Computed values

| Crystal | Space group | System | Functional | Remark | Result |
|---|---|---|---|---|---|
| TlAgSe | Pnma | -0.8% biaxial strain in the (010) plane | r2SCAN meta-GGA | - | E_strained − E_unstrained 0.447 meV atom⁻¹; avg. in-plane stress (+ = tension) -0.367 GPa |
| α-Li₂O | - | -3% biaxial strain in the (110) plane | PET-OMat-S (machine-learned potential) | - | E_strained − E_unstrained 9.504 meV atom⁻¹; avg. in-plane stress (+ = tension) -6.362 GPa |
| alpha-V2O5 | Pmmn | +0.5% biaxial strain in the (001) plane | MACE-MPA-0 (machine-learned potential) | doubtful: it relaxed to a cell whose proportions differ from the given one's by over 8% | E_strained − E_unstrained 0.487 meV atom⁻¹; avg. in-plane stress (+ = tension) 1.091 GPa |
| B1 MgO | - | +1.5% uniaxial strain along [111] | r2SCAN meta-GGA | - | E_strained − E_unstrained 2.209 meV atom⁻¹; stress along the uniaxial loading direction (positive for tension) 5.450 GPa |
| GaCu₂BTe₄ | I4̄ | +1% uniaxial strain along [100], other dimensions held | DFT (PBEsol) | - | E_strained − E_unstrained 0.709 meV atom⁻¹; stress along the uniaxial loading direction (positive for tension) 0.947 GPa |
| RuIn3 | P42/mnm | -1% biaxial strain in the (110) plane | optPBE-vdW | - | E_strained − E_unstrained 2.364 meV atom⁻¹; avg. in-plane stress (+ = tension) -1.564 GPa |
| CdZn4Se5 | R3m | -0.75% biaxial strain in the (0001) plane | r2SCAN+D3(BJ) | - | E_strained − E_unstrained 0.998 meV atom⁻¹; avg. in-plane stress (+ = tension) -0.922 GPa |
| zinc-blende Si₀.₅Ge₀.₅ | - | +2% biaxial strain in the (110) plane, other dimensions held | Tersoff (force field) | - | E_strained − E_unstrained 10.85 meV atom⁻¹; avg. in-plane stress (+ = tension) 3.911 GPa |
| GaBP₂ | P3m1 | -3% biaxial strain in the (0001) plane | PET-OMAD-S+D3(BJ) (machine-learned potential) | - | E_strained − E_unstrained 21.32 meV atom⁻¹; avg. in-plane stress (+ = tension) -7.767 GPa |
| Ba₄SeS₂Te | Pmmm | +1.5% uniaxial strain along [001] | r2SCAN+D3(BJ)-ATM | - | E_strained − E_unstrained 1.259 meV atom⁻¹; stress along the uniaxial loading direction (positive for tension) 0.741 GPa |
| Ta2O5 | C2/m | +2% biaxial strain in the (100) plane, other dimensions held | SevenNet-0 (machine-learned potential) | doubtful: it relaxed to a cell whose proportions differ from the given one's by over 8% | E_strained − E_unstrained 7.845 meV atom⁻¹; avg. in-plane stress (+ = tension) 3.304 GPa |
| Zn4SSe3 | Cm | -0.5% biaxial strain in the (001) plane | Stillinger-Weber (force field) | - | E_strained − E_unstrained 0.391 meV atom⁻¹; avg. in-plane stress (+ = tension) -0.563 GPa |
| ordered Ge₀.₂₅Sn₀.₆₂₅Si₀.₁₂₅ | Cmm2 | -3% biaxial strain in the (001) plane | GFN1-xTB (tight binding) | doubtful: it relaxed to a cell whose proportions differ from the given one's by over 8% | E_strained − E_unstrained 12.48 meV atom⁻¹; avg. in-plane stress (+ = tension) -2.353 GPa |
| rock-salt GaN | Fm-3m | +2% uniaxial strain along [001] | r2SCAN meta-GGA | - | E_strained − E_unstrained 2.837 meV atom⁻¹; stress along the uniaxial loading direction (positive for tension) 4.696 GPa |
| RhLiF₄ | Cmmm | -1.2% uniaxial strain along [010] | DFT (PBEsol) | - | E_strained − E_unstrained 0.177 meV atom⁻¹; stress along the uniaxial loading direction (positive for tension) -0.428 GPa |
| Sn₂Pb₃SeTe₄ | I4mm | +2.4% uniaxial strain along [100] | r2SCAN meta-GGA | - | E_strained − E_unstrained 2.987 meV atom⁻¹; stress along the uniaxial loading direction (positive for tension) 1.211 GPa |
| K2CaCdSb2 | P-4m2 | +2.4% uniaxial strain along [100] | DFT (PBEsol) | - | E_strained − E_unstrained 2.477 meV atom⁻¹; stress along the uniaxial loading direction (positive for tension) 0.977 GPa |
| 4H-ZnS | P63mc | +0.5% uniaxial strain along [0001] | BEEF-vdW | - | E_strained − E_unstrained 0.143 meV atom⁻¹; stress along the uniaxial loading direction (positive for tension) 0.545 GPa |
| ZrBaO₃ | I4/mcm | +3% biaxial strain in the (001) plane, other dimensions held | rigid-ion Morse (force field) | doubtful | E_strained − E_unstrained 33.59 meV atom⁻¹; avg. in-plane stress (+ = tension) 11.07 GPa |
| In4Al2PSb5 | P3m1 | +3% biaxial strain in the (0001) plane, other dimensions held | r2SCAN+SOC | - | E_strained − E_unstrained 19.44 meV atom⁻¹; avg. in-plane stress (+ = tension) 3.073 GPa |
| ZrHf₂SSe₅ | Cm | +1% biaxial strain in the (001) plane | r2SCAN+D3(BJ) | - | E_strained − E_unstrained 2.248 meV atom⁻¹; avg. in-plane stress (+ = tension) 1.422 GPa |
| AlGaInN₃ | P3m1 | -3% biaxial strain in the (11-20) plane, other dimensions held | PET-OMat-S (machine-learned potential) | - | E_strained − E_unstrained 29.50 meV atom⁻¹; avg. in-plane stress (+ = tension) -13.08 GPa |
| MoW3O12 | Pm | -0.8% biaxial strain in the (001) plane | PET-MAD-S 1.6 (machine-learned potential) | - | E_strained − E_unstrained 1.469 meV atom⁻¹; avg. in-plane stress (+ = tension) -2.052 GPa |
| Ti₆O | P3̄1m | -2% uniaxial strain along [11-20] | GFN1-xTB (tight binding) | - | E_strained − E_unstrained 2.856 meV atom⁻¹; stress along the uniaxial loading direction (positive for tension) -3.318 GPa |